- Sc2BiTe [R3m], neutral Te vacancy, 28-atom cell: HSE03 near-Fermi-level density of states (DOS, window half-width ≈ 0.4 eV) 0.591 states/eV per atom
- trigonal BaO6Ru2 [#162], (11-20) surface, d_slab = 5.3 Å: HSE06 computed bandgap 0.9 eV
- rhombohedral CaHfO3 (calcium hafnium oxide) [#148]: HLE17 computed bandgap 5.6 eV
- trigonal Cd2MgS3 [#164], (10-10) surface, d_slab = 9.8 Å: HSE06 surface formation energy 0.9 J/m2